Computed values

α-aluminum oxide (space group R-3c, No. 167), interstitial nickel, ground-state structure at each charge state q | DD-r²SCAN (remark: the supercell may bias an open shell's anisotropy; not checked against measurements) | sensitivity of the defect formation energy to biaxial tensile strain in the (001) plane, charge state +2, electron chemical potential at the VBM 31 meV/% | strain sensitivity of the charged-state formation energy at the VBM, q = +2, uniaxial tensile stress along [100], signed per unit tensile strain 11 meV/%
gaseous Rh(EtCp)(CO)2, name: dicarbonyl(ethylcyclopentadienyl)rhodium | ωB97M-V//ωB97X-D3(BJ) | C 2p AO contribution to the ionized MO (vertical ionization) 60 % | Rh 4d AO contribution to the ionized MO (vertical ionization) 28 % | O 2p AO contribution to the ionized MO (vertical ionization) 9 % | r.m.s. radius of the orbital that loses an electron on vertical ionisation 2.1 angstrom